Simulation summary

Cu3S4 in P-4 by PBE → formation energy -0.10 eV/atom
Li2BeF4 in R-3 by r2SCAN → formation energy -3.33 eV/atom [experiment: formation enthalpy = -543.4 kcal/mol (298 K)]